DFT results

| compound | space group | method | theoretical gap between occupied and unoccupied bands at the sampled k-points (may overestimate the band gap, reported as 0 below 0.1 eV) [eV] |
|---|---|---|---|
| tetragonal Cs2RbMnF6 | I4/mmm, tetragonal | r2SCAN meta-GGA | 0.95 |
| BiMn3F12 | Im-3m | r2SCAN meta-GGA | 0.00 |
| triclinic Li6MnV2F18 | P1, triclinic | r2SCAN meta-GGA | 0.00 |
| orthorhombic Sr2NiF6 | Cmce, orthorhombic | r2SCAN meta-GGA | 2.05 |